Computed values

With PET-OMat-S (machine-learned potential), we obtain for Hf2VGe2 (P4/mbm) a compression modulus of 145 GPa. Calculations on the (100) surface of La2Cu2Ga (Immm) (8.6 Å film) with r2SCAN+SOC yield a work function of 3.08 eV. With DFT-HSE06, we obtain for Cl_F (site 1 of 5) in NaHf₂VF₁₁ (C2/m) (1/22 substitution) a calculated ε(lowest unoccupied) − ε(highest occupied) of 3.721 eV, a total magnetization of the cell of 6 Bohr magnetons and a largest single-site spin moment (m_max) of 2.456 Bohr magnetons. Calculations on a (010) film of Ge3O4 (about 12 Å thick, with Se for the outermost O) with optPBE-vdW (remark: doubtful) yield a work function of 4.92 eV.